DFT results

crystal; case; functional; remark; result
surface reaction Ta(NH3)Cl3(a) → Ta(NH3)Cl2(a) + Cl(a) on the N termination of ε-TaN(10-11); -; r2SCAN+rVV10//rev-vdW-DF2; this method puts whole depositions too far uphill; ΔEr (each adsorbed species calculated separately) -0.55 eV
cyclo[CCHCH2CHCHCHCHCH]* → cyclo[CCCH2CHCHCHCHCH]* + H* on Si-terminated IrSi(011) (b < a < c); -; RPBE//rev-vdW-DF2; not checked against measurements; ΔEr (each adsorbed species calculated separately) -0.12 eV
Mo(HF)(NH)F5* dissociation to Mo(NH)F5* + HF* on β-Mo2N(001) (Mo/N termination); -; r2SCAN+rVV10//rev-vdW-DF2; "this method puts whole depositions too far uphill; a bond is so stretched that an adsorbate may be little more than its pieces; may include the slab's own magnetism"; ΔEr (each adsorbed species calculated separately) -0.14 eV
acac ligand loss from AlH2(acac)* to give AlH2* and acac* on IrAl(110) with Al/Ir termination; acac: acetylacetonate; r2SCAN+rVV10//rev-vdW-DF2; "this method puts whole depositions too far uphill; a bond is so stretched that an adsorbate may be little more than its pieces"; ΔEr (each adsorbed species calculated separately) 1.53 eV
the reaction CO2* → CO* + O* on Ir(211); -; rev-vdW-DF2; not checked against measurements; ΔEr (each adsorbed species calculated separately) -1.27 eV
silicon-rich a-SiN:H ([H] = 13 at.%, cell composition Si52N56H16); reaction Si-N + HF → Si-F + H-N of one molecule with one Si-N bond, one representative scissile bond of 1.71 Å making angles of 115° and 118° at N, first shells: 1 H and 3 N around the attacked Si, 3 Si around the leaving N; r2SCAN on r2SCAN+rVV10 geometries; "the same calculation in r2SCAN+rVV10 missed its lab check on reaction energies; the glass is a bond-switching model; the attacked bond doesn't fully break"; product-state energy with the free molecule plus empty glass as the zero of energy (negative = more stable) 0.95 eV
Si(001)-(2×1) with no spectator adsorbates around the reaction site; "reaction SiHCl* → SiCl* + H* (decomposition of an adsorbed fragment; the group's H moves to a surface Si atom that is two bonds from its site) bridging the two atoms of one dimer (Si and Si), 2.36 nm² simulation cell"; HSE06-D3(BJ)//r2SCAN+rVV10; "not checked against measurements; the path was followed in a higher electronic state"; E_rxn 0.00 eV
otherwise H-covered Si(001)-2×1; reaction GaCl3(g) → GaCl2* + Cl* (dissociative adsorption) at the two atoms of one dimer (bare Ge and bare Ge), 2.36 nm² cell; rev-vdW-DF2//r2SCAN+rVV10; not checked against measurements; E(product, best site found) − E(separated reactants) -1.95 eV
CH3OH* dissociation to CH2OH* + H* at the (111) surface of molybdenum; -; rev-vdW-DF2; not checked against measurements; ΔEr (each adsorbed species calculated separately) -0.33 eV
the reaction CH3F* → CH3* + F* on Si-terminated C49-TiSi2(021) (axes a < c < b); -; RPBE//rev-vdW-DF2; not checked against measurements; ΔEr (each adsorbed species calculated separately) -2.06 eV
amorphous Hf2Si2O5N2 network; reaction Hf-O + HF → Hf-F + H-O of one molecule with one Hf-O bond, for cleavage of one typical 2.23 Å bond between the attacked Hf center with 3 O and 2 N ligands and a leaving O shared by 1 Si and 2 Hf at 117 and 129 degrees to that bond; PBE0-D3(BJ) on r2SCAN+rVV10 geometries; "the same calculation in r2SCAN+rVV10 missed its lab check on reaction energies; a learned potential made the glass; other bonds change too; the search is unsure in glasses with a metal; the molecule falls apart with no barrier"; product-state energy with the free molecule plus empty glass as the zero of energy (negative = more stable) 0.09 eV
Cl atom transfer from adsorbed CH3Cl to the Al-terminated Al3Ti(110) surface, leaving CH3*; -; r2SCAN+rVV10//rev-vdW-DF2; not checked against measurements; ΔEr (each adsorbed species calculated separately) -1.50 eV